{"formula": "SiO₂ on (001)-oriented Si", "case": "added F atom (bonded to 2 Si at 1.68 to 1.77 Å with an angle of 167°; 0.3 Å into the amorphous SiO2 from the interface) at a regular Si-Si bond with added F (charge +1; 0.2 Å into the amorphous SiO2 from the interface) in a stack", "xc": "r2SCAN ΔSCF on HSE06 geometries", "remark": "atoms' shifts narrowly missed their lab check; one small model of the interface", "Si-VBM-referenced F 1s binding energy Eb with single-line calibration to experiment [eV]": 688.99}
{"formula": "Si(100)-(2×1), with one F on each dimer atom", "case": "F atom (bonded to Si of the surface; one of 3 alike) of reacted ClF3 (split into Cl (on Si) and 3 × F (on Si)), coverage 0.85 per nm²", "xc": "PBEsol ΔSCF on r2SCAN+rVV10 geometries", "remark": "other products may be lower", "F 1s core-level binding energy (CLBE, from the surface's pre-adsorption vacuum level, aligned to one measured peak) [eV]": 692.18}
{"formula": "fluorinated monoclinic HfO2(-111), with 18.3 F per nm²", "case": "surface F atom (bonded to Hf, and to Hf of the adsorbate; 0.4 Å above the adsorbate-free surface's top heavy atom) beside intact adsorbed Hf(NEtMe)4, coverage 0.76 per nm²", "xc": "PBEsol ΔSCF on r2SCAN+rVV10 geometries", "remark": "its lab check passed, but had no case like this; the surface is metastable, as it has a lower form; a bond of the surface opens", "F 1s core-level binding energy (CLBE, from the surface's pre-adsorption vacuum level, aligned to one measured peak) [eV]": 691.86}
{"formula": "clean W(110) surface", "case": "F atom (bonded to W, and to W of the surface; one of 3 alike) of intact adsorbed WF6, at a coverage of 0.88/nm²", "xc": "RPBE ΔSCF on r2SCAN+rVV10 geometries", "remark": "its lab check passed, but had no case like this; at best metastable, as a reacted form is lower", "binding energy of the F 1s photoemission line (zero at the Fermi level, calibrated using one measured line) [eV]": 684.86}
{"formula": "uncovered, distorted (100) face of TaN in its cubic phase", "case": "F atom (bonded to C; F-C 1.42 Å; one of 3 alike) of intact adsorbed hexafluorobutadiene, at a coverage of 0.65/nm²", "xc": "RPBE ΔSCF on r2SCAN+rVV10 geometries", "remark": "its lab check passed, but had no case like this; the thin slab distorts; the surface is metastable, as it has a lower form; the slab is probably too thin, so it may be 0.4 eV off; at best metastable, as a reacted form is lower", "binding energy of the F 1s photoemission line (zero at the Fermi level, calibrated using one measured line) [eV]": 686.28}
{"formula": "bare amorphous Al2O3", "case": "F atom (bonded to W, and to Al of the surface; one of 2 alike) of intact adsorbed WF6, coverage 0.90 per nm²", "xc": "HSE06 ΔSCF on r2SCAN+rVV10 geometries", "remark": "its lab check passed, but had no case like this; one small patch, and a learned potential made the glass; partly dissociated, with a bond stretched by over 18%; at best metastable, as a reacted form is lower", "F 1s core-level binding energy (CLBE, from the surface's pre-adsorption vacuum level, aligned to one measured peak) [eV]": 692.30}
{"formula": "fluorinated bixbyite In₂O₃(111) at a bridging F coverage of 3.4 nm⁻²", "case": "F atom (in F5Mo; bonded to Mo, and to In of the surface; F-Mo 2.08 Å, F-surface In 2.12 Å) of reacted MoF6 (split into F5MoO (with O from the slab, on In) and F (on In)), at a coverage of 0.56/nm²", "xc": "HSE06 ΔSCF on r2SCAN+rVV10 geometries", "remark": "its lab check passed, but had no case like this; other products may be lower", "F 1s core-level binding energy (CLBE, from the surface's pre-adsorption vacuum level, aligned to one measured peak) [eV]": 690.35}
{"formula": "bare (110)-oriented surface of rutile-structured SnO₂", "case": "F atom (in C5HF6O2; bonded to C; one of 6 alike) of reacted hexafluoroacetylacetone (enol) (split into C5HF6O2 (on Sn) and H (on O)), at a coverage of 0.78/nm²", "xc": "HSE06 ΔSCF on r2SCAN+rVV10 geometries", "remark": "its lab check passed, but had no case like this; other products may be lower", "F 1s core-level binding energy (CLBE, from the surface's pre-adsorption vacuum level, aligned to one measured peak) [eV]": 693.86}
{"formula": "bare (0001) face of beta-Si₃N₄", "case": "F atom (bonded to N; one of 3 alike) of intact adsorbed NF3, at a coverage of 0.67/nm²", "xc": "HSE06 ΔSCF on r2SCAN+rVV10 geometries", "remark": "its lab check passed, but had no case like this; the surface is metastable, as it has a lower form; at best metastable, as a reacted form is lower; less sure, as electrons probably drifted into a level that the hole pulls down", "F 1s core-level binding energy (CLBE, from the surface's pre-adsorption vacuum level, aligned to one measured peak) [eV]": 694.36}
{"formula": "bare, unpassivated (1̄11) surface of the monoclinic polymorph of ZrO₂", "case": "F atom (bonded to C, and to Zr of the surface; F-C 1.49 Å, F-surface Zr 2.51 Å) of intact adsorbed hexafluorobutadiene, at a coverage of 0.75/nm²", "xc": "r2SCAN ΔSCF on r2SCAN+rVV10 geometries", "remark": "its lab check passed, but had no case like this; at best metastable, as a reacted form is lower", "F 1s core-level binding energy (CLBE, from the surface's pre-adsorption vacuum level, aligned to one measured peak) [eV]": 690.66}